substitutional silicon on the carbon site in the vicinity of the polar-face 4H-SiC/SiO2 interface, 3.8 Å beneath the SiO2-covered (0001) Si face of 4H-SiC, interface 1, site coordinated to 4 Si by DFT-HSE06 (remark: one site in one model; this method missed its lab check) => ε(+1/0) − E_VBM, 4H-SiC 0.25 eV, EC − ε(+1/0) of 4H-SiC 2.89 eV, Fermi level above the amorphous SiO2 VBM at which charge states +1 and 0 have equal formation energy 2.37 eV, trap level (+1/0) below EC of a-SiO2 5.10 eV
low-cristobalite SiO2(101) (single-silanol coverage: 4.9 nm⁻²), band of the bend of OH bonded to Ru and Si (one mode per cell) at the reacting site after the step O-H* + RuCp2 → O-Ru(C5H5)* + CpH, in-plane cell area of 1.6 nm² by DFT-PBEsol (remark: such values missed their lab check in r2SCAN+rVV10; the product may have lower forms) => vibrational frequency in the harmonic approximation 939 1/cm
post-reaction complex for the gas-phase ligand metathesis BCl3 + AlH3 → BHCl2 + AlH2Cl, in the singlet electronic state by PW6B95-D3(BJ)//ωB97X-D3(BJ) (remark: not checked against measurements) => enthalpy relative to the separated reactants at 298 K -199.9 kJ mol⁻¹
low-density amorphous InGaZnO4 (5.53 g/cm³), O atom (neighbours Zn at 2.02 Å (which has 4 O), In at 2.15 Å (6 O), In at 2.24 Å (6 O), In at 2.31 Å (5 O); 3.21 Å from the defect) at an O vacancy (charge +1; the missing O was bonded to 2 In and 1 Zn; nearest metals In at 2.1 Å, In at 2.1 Å, Zn at 2.7 Å, Zn at 3.6 Å and Zn at 3.7 Å) by LAK on r2SCAN geometries (remark: not checked against measurements; a learned potential made the glass; it may ionize in a larger cell; this form is never the stable one in HSE06) => Fermi contact coupling A_iso of ¹⁷O -42.3 MHz, ¹⁷O HFC tensor principal value of least magnitude -36.0 MHz, ¹⁷O HFC tensor principal value of intermediate magnitude -36.0 MHz, ¹⁷O HFC tensor principal value of greatest magnitude -55.0 MHz